[PBEsol] NbCuSe2 in P63mc, (11-20) surface, 5.3 Å film: E_surf = 0.87 J/m^2
[r2SCAN] Tl2GeF6(110) slab in Fm-3m, 12.0 Å slab: E_surf = 0.14 J/m^2
[PET-MAD-S 1.6 (machine-learned potential)] K2Se5 (potassium selenide) in C2/m, (010) surface plane, 12.4 Å slab: E_surf = 0.28 J/m^2
[r2SCAN+SOC] Ta2Se3 (tantalum selenide) in P2_1/m, (110) surface plane, 11.9 Å slab (remark: doubtful: it includes the strain energy of another functional's geometry): E_surf = 1.19 J/m^2